First-principles data

At the r2SCAN level, a Fe_Mo center in hexagonal MoNbTe4 (space group P-6m2) (1 in 4) (remark: doubtful: it includes the strain energy of another functional's geometry) shows an energy of substitution of 1.6 eV. At the r2SCAN level, a S_N center in hexagonal hafnium nitride (HfN) (space group P63/mmc) (under -3% of biaxial strain in the (0001) plane, 1 in 18) (remark: doubtful: it includes the strain energy of another functional's geometry) shows an energy of substitution of 3.7 eV. According to PBEsol, a Si_N center (site 1 of 2) in trigonal Ga2NP (space group P3m1) (1 in 8) has an energy of substitution of 1.9 eV. According to optB86b-vdW, a Br_S center in trigonal ordered HfS0.5SeTe0.5 (space group P3m1) (under +1.2% of biaxial strain in the (0001) plane (on the ordered crystal's own axes), 1 in 4) has an energy of substitution of 0.4 eV.